Computed values

According to ωB97M-V//ωB97X-D3(BJ), gaseous SiF(OMe)3 (name: fluorotrimethoxysilane) has a change in the cation's energy on relaxing from the neutral's geometry of -0.83 eV.
According to r2SCAN meta-GGA, a defect pair of a magnesium-on-gallium substitution and the hydrogen interstitial in beta-gallium oxide (charge 0, on the Ga site with 6 O at 1.94 to 2.07 Å) (remark: such values missed their lab check) has an initial-state O 1s binding-energy shift from the perfect crystal (one atom 3.3 Å from the defect's centre) of 0.30 eV, an initial-state O 1s binding-energy shift from the perfect crystal (one atom 3.4 Å from the defect's centre) of -0.47 eV and an initial-state O 1s binding-energy shift from the perfect crystal (one atom 3.6 Å from the defect's centre) of 0.15 eV.